First-principles data

Task: estimate the r2SCAN+rVV10 result for amorphous Sn60In40 oxide (remark: a learned potential made the glass; this method failed its lab check; its conductivities tend to be low).
Answer: κ$_{AF}$ at 600 K 0.898 W/m·K